At the harmonic transition-state theory on r2SCAN+rVV10//rev-vdW-DF2 level, the reaction Ir(MeCp)(cod)* + O* → Ir(MeCp)* + cyclo[CH(O)CH2CH2CHCHCH2CH2CH]* on Ir(211) (cod: 1,5-cyclooctadiene) (remark: the same calculation in rev-vdW-DF2 missed its lab check on barriers; an adsorbate's ring lies on the surface, and has nearly left its metal; a much lower path may exist) shows a log10 of the forward reaction rate per site in s⁻¹ at unit coverages and 200 °C of -20.0, a log10 of the forward reaction rate per site in s⁻¹ at unit coverages and 300 °C of -13.9 and a log10 of the forward reaction rate per site in s⁻¹ at unit coverages and 400 °C of -9.7.
At the harmonic transition-state theory on RPBE//rev-vdW-DF2 level, the reaction Ru(cyclo[CCHCHCHCHCH])(chd)* → Ru(chd)* + cyclo[CCHCHCHCHCH]* on Ru(0001) (chd: 1,3-cyclohexadiene) (remark: an adsorbate's ring lies on the surface, and has nearly left its metal) shows a 200 °C forward rate constant, log10(k/s⁻¹) of 8.3, a 300 °C forward rate constant, log10(k/s⁻¹) of 9.2 and a 400 °C forward rate constant, log10(k/s⁻¹) of 9.8.